orthorhombic YNiAl2 (100) [Cmmm], 4.2 Å film / r²SCAN / work function φ 3.81 eV
tetragonal Ti2Rh4Ni2B (101) [I4/mmm], 8.8 Å film / r2SCAN+rVV10 / work function φ 5.33 eV